a-SiO$_2$ (4.1 OH/nm²), reaction O-H* + HfCp(OMe)3 → O-Hf(C5H5)(OMe)2* + MeOH (HfCp(OMe)3 = (cyclopentadienyl)trimethoxohafnium) at a full inhibitor layer of acetic acid (bound by AcOH + OH* → C2H3O2* + H2O; 3.4 per nm²), less one molecule per cell,, 1.45 nm² cell | optB88-vdW//r²SCAN+rVV10 (remark: not checked against measurements; one patch of a glass that a learned potential made; the slab has a lower form) | transition-state energy (relative to the separated reactants) -0.86 eV | activation barrier (from the adsorbed state) 0.42 eV | shift of the transition-state energy by the inhibitor (inhibited less uninhibited surface, each at its best site) 0.41 eV | reaction energy (from the separated reactants to the adsorbed products) -1.49 eV | reaction energy (from the separated reactants to the separated products) -0.89 eV